## the gas-phase ion-pair formation e⁻ + BMe3(OH2) → BMe2(OH2)⁺ + CH3⁻ + e⁻
ωB97M-V//ωB97X-D3(BJ) results
remark: not checked against measurements
thermodynamic threshold energy at 0 K: 8.78 eV

## gas-phase ion-pair formation e⁻ + SnCp2 → SnCp⁺ + Cp⁻ + e⁻
B2GP-PLYP-D3(BJ)//ωB97X-D3(BJ) results
remark: not checked against measurements
thermodynamic threshold energy at 0 K: 6.14 eV

## the gas-phase ion-pair formation e⁻ + BHEt → BEt⁺ (rearranged) + H⁻ + e⁻
CCSD(T)//ωB97X-D3(BJ) results
remark: not checked against measurements
thermodynamic threshold energy at 0 K: 11.01 eV

## gas-phase dissociative ionization e⁻ + GaMe(OMe)2 → GaMe(OMe)⁺ + OCH3 + 2 e⁻
ωB97M-V//ωB97X-D3(BJ) results
remark: not checked against measurements
thermodynamic threshold energy at 0 K: 10.36 eV

## reaction BOBr(g) + e⁻ → BBr⁺(g) + O(g) + 2e⁻
B2GP-PLYP-D3(BJ)//ωB97X-D3(BJ) results
remark: not checked against measurements
thermodynamic threshold energy at 0 K: 17.87 eV

## the gas-phase dissociative electron attachment e⁻ + SiH(OEt) → Si(OEt) + H⁻
r2SCAN-D4//ωB97X-D3(BJ) results
remark: not checked against measurements
thermodynamic threshold energy at 0 K: 2.35 eV

## gas-phase ion-pair formation e⁻ + Nb(vinyl)F4 → Nb(vinyl)F3⁺ (rearranged) + F⁻ + e⁻
r2SCAN-D4//ωB97X-D3(BJ) results
remark: not checked against measurements
thermodynamic threshold energy at 0 K: 9.45 eV

## the gas-phase dissociative ionization e⁻ + InMe2Cl → InMeCl⁺ + CH3 + 2 e⁻
PBE0-D3(BJ)//ωB97X-D3(BJ) results
remark: not checked against measurements
thermodynamic threshold energy at 0 K: 9.50 eV

## gas-phase dissociative ionization e⁻ + Ru(OMe)3 → Ru(OMe)2 + OCH3⁺ (rearranged) + 2 e⁻
PBE0-D3(BJ)//ωB97X-D3(BJ) results
remark: not checked against measurements
thermodynamic threshold energy at 0 K: 10.02 eV

## gas-phase dissociative electron attachment e⁻ + AcOEt → OAc + C2H5⁻, parent molecule: ethyl acetate
PBE0-D3(BJ)//ωB97X-D3(BJ) results
remark: not checked against measurements
thermodynamic threshold energy at 0 K: 3.95 eV

## gas-phase dissociative ionization e⁻ + Ir(Me-amd)(C2H4) → Ir(C2H4)⁺ + Me-amd + 2 e⁻, Me-amd: N,N'-dimethylacetamidinato
r2SCAN-D4//ωB97X-D3(BJ) results
remark: not checked against measurements
thermodynamic threshold energy at 0 K: 11.13 eV

## gas-phase EI fragmentation pathway SiCl(OH)3 + e⁻ → [SiCl(OH)2]⁺ + OH + 2e⁻
ωB97M-V//ωB97X-D3(BJ) results
remark: not checked against measurements
thermodynamic threshold energy at 0 K: 12.82 eV

## the gas-phase dissociative ionization e⁻ + (CF3)2C=CH2 → CF3CCH2 + CF3⁺ + 2 e⁻, parent molecule: hexafluoroisobutene
r2SCAN-D4//ωB97X-D3(BJ) results
thermodynamic threshold energy at 0 K: 13.28 eV

## the gas-phase dissociative electron attachment e⁻ + CH2FCHF → CHF=CHF + H⁻, parent molecule: 1,2-difluoroethyl radical
PBE0-D3(BJ)//ωB97X-D3(BJ) results
remark: not checked against measurements
thermodynamic threshold energy at 0 K: 1.11 eV

## process BF(OH2)(g) + e⁻ → B(OH2)(g) + F⁺(g) + 2e⁻
B2GP-PLYP-D3(BJ)//ωB97X-D3(BJ) results
remark: not checked against measurements; the neutral has a lower form
thermodynamic threshold energy at 0 K: 24.95 eV

## dissociative electron attachment to gas-phase Nb(O)H2 yielding Nb(O)H⁻ + H
CCSD(T)//ωB97X-D3(BJ) results
remark: not checked against measurements; some of this molecule's thresholds have a large triples correction; a ground state's spin is unsure
thermodynamic threshold energy at 0 K: 1.82 eV